DFT results

compound & case & theory & remark & result \\
\hline
otherwise H-covered 4H-SiC(11-20) & reaction SiCl3CH3(g) → SiCl2CH3* + Cl* (dissociative adsorption; SiCl2CH3 goes to the C atom and Cl to the Si atom) at two bonded surface atoms (bare Si and bare C), 1.07 nm² cell & rev-vdW-DF2//r²SCAN+rVV10 & not checked against measurements & adsorption energy before reaction (negative if bound) -0.66 eV; reaction energy (from the separated reactants to the product) -1.40 eV \\
clean InAs(001) beta2(2x4) & reaction Sb(CH3)3(g) → Sb(CH3)2* + CH3* (dissociative adsorption) at the two atoms of one dimer (bare As and bare As), at a top dimer, A$_{cell}$ = 2.96 nm² & r²SCAN+rVV10 & not checked against measurements; the adsorbed state is at another site & adsorption energy before reaction (negative if bound) -1.07 eV \\
Ge(110), with one H on each top Ge atom & etch step (*Ge)(*GeH)GeF2 + H2O(g) → (*GeH)GeF2(OH) + *GeH (H2O breaking the Ge-Ge back bond; once the site has reacted with 1 HF), 1.36 nm² cell & HSE06-D3(BJ)//r²SCAN+rVV10 with a ωB97M-V cluster correction & not checked against measurements & adsorption energy before reaction (negative if bound) -0.19 eV; reaction energy (from the separated reactants to the product) -0.29 eV \\
unpassivated Al(111) surface & reaction N2H4 → NH2* + NH2* (dissociative adsorption), cell cross-section 1.10 nm² parallel to the surface & rev-vdW-DF2//r²SCAN+rVV10 & not checked against measurements & adsorption energy before reaction (negative if bound) -0.85 eV; reaction energy (from the separated reactants to the product) -2.35 eV; reaction energy (from the separated reactants to the product, at the best site found) -3.21 eV \\